DFT results

GaIrNiNb (space group I-4m2, no. 119), 193Ir Mössbauer spectrum | r²SCAN | Ir Mössbauer ΔEQ: -0.66 mm/s | Vzz(Ir): -4.26 ×10²¹ V/m² | Ir-site field-gradient asymmetry parameter: 0.00
SrBi2Ta2O9(100)/cubic LaAlO3(110) junction | r2SCAN+rVV10 | work of separation: 1.27 J/m2 | interface dipole potential: -1.20 eV
NbTi5Sb2 (space group P-4m2, no. 115) | r²SCAN | Curie point: 238 K | mean-field ordering temperature: 314 K | Weiss temperature: 310 K | spin-wave stiffness: 310 meV Å² | exchange stiffness constant Aex: 3.8 pJ/m
Au4La (space group I4/mmm, no. 139) | r²SCAN | magnitude of CQ(Au): 196 MHz | highest Au NQR frequency: 112 MHz
Pt3Pd2Ni3 (space group Pmmm, no. 47) | r2SCAN + spin-orbit coupling | magnetocrystalline anisotropy constant: 1.15 MJ/m³ | magnetocrystalline anisotropy energy: 0.26 meV per magnetic atom | magnetocrystalline anisotropy field μ₀H_A: 6.3 T | magnetic hardness parameter κ: 2.61 | upper limit of the energy product: 42 kJ/m³
Ge3TeSe2 (space group P21/m, no. 11) | HSE06 + spin-orbit coupling | Seebeck coeff. (intrinsic, 2nd most conductive direction, 900 K): -114 μV/K
rhombohedral AlLaO3 (space group R-3c, no. 167), Al vacancy paired with Ca on the La site | HSE (remark: a level of Ca_La–v_Al may be missing) | Eb for Fermi level in the middle of the gap (positive = bound): -0.43 eV | Eb for Fermi level at the conduction band minimum (positive = bound): -0.43 eV
beta-Ga2O3, O vacancy paired with Sn on the Ga site | HSE (remark: Sn_Ga–v_O(+3) is lower with its parts further apart) | Eb for Fermi level at the host's own trapped hole's level (positive = bound): -1.22 eV
BaAlBO3F2 (space group P-62c, no. 190), Eu on the Ba site, under the most favorable growth conditions for the defect | r2SCAN with HSE06 band edges | formation energy E_f of the defect with charge +1 for a Fermi level at the top of the valence band: -2.21 eV | formation energy E_f of the defect with charge 0 for a Fermi level at the top of the valence band: 0.49 eV
LaIrZn2Al (space group Imm2), 193Ir Mössbauer spectrum | r²SCAN | Ir Mössbauer ΔEQ: -1.94 mm/s | Vzz(Ir): -11.7 ×10²¹ V/m² | Ir-site field-gradient asymmetry parameter: 0.65
Mn2BaSe3 (space group Cmcm, no. 63) | r2SCAN + spin-orbit coupling | magnetocrystalline anisotropy constant: 0.055 MJ/m³ | magnetocrystalline anisotropy energy: 0.025 meV per magnetic atom
AuNiLaCa (space group Amm2, no. 38) | r²SCAN | Vzz(Au): 12.4 ×10²¹ V/m² | Au-site field-gradient asymmetry parameter: 0.62 | magnitude of CQ(Au): 164 MHz | highest Au NQR frequency: 87.3 MHz
MnZnPbF6 (space group P-31c, no. 163) | r2SCAN + spin-orbit coupling | magnetocrystalline anisotropy constant: -0.031 MJ/m³ | magnetocrystalline anisotropy energy: -0.026 meV per magnetic atom
Ba4AsS2 (space group Cmcm, no. 63) | r2SCAN+rVV10 | E_above_hull: 62 meV atom⁻¹
BiAuMg3 (space group P21/m, no. 11), 197Au Mössbauer spectrum | r²SCAN | Au Mössbauer ΔEQ: 2.66 mm/s | Vzz(Au): 25.1 ×10²¹ V/m² | Au-site field-gradient asymmetry parameter: 0.07
MnRbP (space group P4/nmm, no. 129) | r2SCAN + spin-orbit coupling | Mn orbital magnetic moment (spin quantization axis along c): 0.007 Bohr magnetons | mL(Mn) with spins along the a direction: 0.006 Bohr magnetons
Au2GeTe (space group R-3m, no. 166) | r²SCAN | lowest plasmon frequency: 7.21 eV
O2RhF6 (space group P-1, no. 2) | r2SCAN+rVV10 | theoretical band gap in the semiconducting spin channel: 3.42 eV
Ni3FeMo2 (space group P63/mmc, no. 194) | r2SCAN + spin-orbit coupling | magnetocrystalline anisotropy constant: -1.70 MJ/m³ | magnetocrystalline anisotropy energy: -0.20 meV per magnetic atom
SrMg2Sn4 (space group C2/c) | r²SCAN | second-order elastic constant C46: 5.1 GPa
MoSi2(001) deposited on rhombohedral GeTe(11-20) | r2SCAN+rVV10 with HSE06 band edges (remark: this method failed a lab check: a barrier's change between two metals on one substrate) | Schottky barrier height for holes: -0.06 eV
GaInBa2O5 (space group Imma, no. 74), Co on the Ga site, under the most favorable growth conditions for the defect | r2SCAN with HSE06 band edges | formation energy E_f of the defect with charge 0 for a Fermi level at the top of the valence band: 0.10 eV
V4Ti2O9 (space group P-3c1, no. 165) | r2SCAN+U shifted to the HSE06 gap | n at 589 nm: 2.78
Ni5AuAl6 (space group Cmmm) | r²SCAN | Vzz(Au): -2.19 ×10²¹ V/m² | Au-site field-gradient asymmetry parameter: 0.50 | magnitude of CQ(Au): 29.0 MHz | highest Au NQR frequency: 15.1 MHz